crystal, space group, case, functional, remark, result
diffusion of the pair of substitutional Zn and a vacancy on Si sites in bulk tetragonal MoSi2, -, -, r2SCAN meta-GGA, this method missed its lab check, activation barrier for migration 0.64 eV
α-quartz GeO2, -, "calcium diffusing interstitially, path: the lowest for long-range travel along one line, charge +2", HSE06 hybrid DFT, not checked against measurements, "migration energy ΔE_m 0.21 eV; migration volume (positive if pressure raises the barrier) 1.7 Å3; dE_m/dε for in-plane biaxial strain, (001) plane (ε > 0 in tension) -20 meV/%; minimum strain derivative of the migration barrier over orientations, uniaxial stress along [100] (tensile strain positive) -60 meV/%; highest change in migration barrier per unit tensile strain over all orientations, uniaxial stress along [100] 23 meV/%"
Ta2N, P-31m, "vacancy-mediated gallium diffusion, on Ta's site, paired with a vacancy of Ta", optB86b-vdW on r2SCAN geometries, not checked against measurements; activation energies built on it missed their lab check, "activation energy for migration within the (001) plane 3.77 eV; upper bound on the barrier to 3D long-range migration, E_m 3.89 eV; maximum saddle-point energy of the dopant-moving jumps, with the lowest dopant–vacancy pair as zero 3.30 eV"
diffusion of the pair of substitutional Cl and a vacancy on Co sites in bulk fluorite CoSi2, -, -, RPBE, not checked against measurements; a path might leave an antisite behind, activation barrier for migration 2.36 eV
Zr, P6_3/mmc, manganese diffusing interstitially, PBEsol on r2SCAN geometries, not checked against measurements; activation energies built on it missed their lab check, E_m along [001] 0.32 eV; migration energy for three-dimensional diffusion 0.32 eV
cubic Sc2O3, Ia-3, "C migration by the interstitial mechanism, path: the lowest for long-range travel, charge -2", GGA-PBEsol, not checked against measurements, migration energy ΔE_m 1.88 eV
VN, P-6m2, "vacancy-mediated rhodium diffusion, on V's site, paired with a vacancy of V", PBEsol on r2SCAN geometries, not checked against measurements; activation energies built on it missed their lab check, "activation energy for migration within the (001) plane 3.11 eV; upper bound on the barrier to 3D long-range migration, E_m 3.11 eV; maximum saddle-point energy of the dopant-moving jumps, with the lowest dopant–vacancy pair as zero 3.08 eV"
Au, Fm-3m, "Hf migration by the vacancy mechanism, on Au's site, paired with a vacancy of Au", PBEsol on r2SCAN geometries, not checked against measurements, "migration energy for three-dimensional diffusion 1.50 eV; maximum saddle-point energy of the dopant-moving jumps, with the lowest dopant–vacancy pair as zero 1.50 eV; solute–vacancy binding energy (positive = attractive) 0.03 eV"
Nb2N, P-31m, platinum diffusing interstitially, PBEsol on r2SCAN geometries, "not checked against measurements; a lower, disordered structure isn't counted", activation energy for migration within the (001) plane 0.86 eV; migration energy for three-dimensional diffusion 2.03 eV; dissolution energy of Pt at the rate-limiting saddle point (reference: bulk platinum) 6.56 eV
RuSi, Pm-3m, "vacancy-mediated yttrium diffusion, on Ru's site, paired with a vacancy of Ru", RPBE on r2SCAN geometries, not checked against measurements; an upper bound; activation energies built on it missed their lab check, "migration energy for three-dimensional diffusion 2.96 eV; maximum saddle-point energy of the dopant-moving jumps, with the lowest dopant–vacancy pair as zero 1.88 eV"
rutile SnO2, -, "gold diffusing interstitially, path: the lowest for long-range travel along one line, charge +3", GGA-PBEsol, not checked against measurements, "migration energy ΔE_m 0.78 eV; migration volume (positive if pressure raises the barrier) -0.2 Å3; dE_m/dε for in-plane biaxial strain, (001) plane (ε > 0 in tension) -31 meV/%; strain sensitivity of the diffusion (migration) barrier, ∂E_m/∂ε, uniaxial stress along [100], tension positive -6 meV/%"
IrAl, Pm-3m, "Ag migration by the vacancy mechanism, on Ir's site, paired with a vacancy of Ir", RPBE on r2SCAN geometries, not checked against measurements; an upper bound; activation energies built on it missed their lab check, "migration energy for three-dimensional diffusion 4.20 eV; maximum saddle-point energy of the dopant-moving jumps, with the lowest dopant–vacancy pair as zero 2.46 eV"
alpha-CaF2, -, "nickel diffusing interstitially, path: the lowest for long-range travel, charge +2", r2SCAN meta-GGA, not checked against measurements, migration energy ΔE_m 2.23 eV
rhombohedral LaAlO3, R-3c, "Ca migration by the interstitial mechanism, path: the lowest for long-range travel along one line, charge +2", r2SCAN meta-GGA, an unconfirmed saddle; not checked against measurements, migration energy ΔE_m 1.41 eV
OsAl, Pm-3m, "Zr migration by the vacancy mechanism, starting from Zr on Os's site and a vacancy of Os, whose lowest pair has Zr moved to Al's site", r2SCAN meta-GGA, not checked against measurements; an upper bound; activation energies built on it missed their lab check, "migration energy for three-dimensional diffusion 3.29 eV; maximum saddle-point energy of the dopant-moving jumps, with the lowest dopant–vacancy pair as zero 1.74 eV"
TaB2, P6/mmm, titanium diffusing interstitially, RPBE on r2SCAN geometries, not checked against measurements, "activation energy for migration within the (001) plane 1.83 eV; migration energy for three-dimensional diffusion 1.92 eV; dissolution energy of Ti at the rate-limiting saddle point (reference: bulk titanium) 10.67 eV; E_int − E_min, with E_int for the true interstitial and E_min for the lowest-energy form, on a host site 0.44 eV; diffusion barrier between interstitial sites, excluding paths that rest on a host atom's site 1.48 eV"